Computed values

V_OH defect (one H inside an O vacancy) in a-In-Al-Zn-O with In:Al:Zn = 3:1:2, q = -1, H–Zn = 1.69 Å, H–In = 1.97 Å, nearest O at 2.78 Å from H / r²SCAN (remark: a learned potential made the glass; this method's wavenumbers just missed their lab check) / highest harmonic wavenumber of H 1368 cm-1 / Bader charge of H -0.47 e
hydrogen interstitial defect in amorphous In-Ga-Sn oxide of metal composition In:Ga:Sn = 4:1:1, H sitting 1.78 Å from the In it is bonded to, first O neighbour of H at 2.40 Å, defect in the -1 charge state / r²SCAN (remark: a learned potential made the glass; this method's wavenumbers just missed their lab check) / highest harmonic wavenumber of H 1560 cm-1 / Bader charge of H -0.42 e
single H trapped at an O vacancy in amorphous In–Mg–O with an In:Mg cation ratio of 5:1, In–H–In bridge in charge state -1, bonds of 1.80 and 1.94 Å, min. H···O separation 2.36 Å / r²SCAN (remark: a learned potential made the glass; this method's wavenumbers just missed their lab check) / highest harmonic wavenumber of H 1705 cm-1 / Bader charge of H -0.43 e